{"formula": "BiInSb2Se6", "sg": "Cm", "case": "nanosheet, 2 layers", "xc": "HSE06+D3", "CBM effective mass [mₑ]": 0.15}
{"formula": "HfWCr4", "sg": "F-43m", "case": "neutral Cr-site vacancy, 24-atom cell, from the pure elements", "xc": "MACE-MPA-0 (machine-learned potential)", "defect formation enthalpy ΔHf [eV]": 2.42}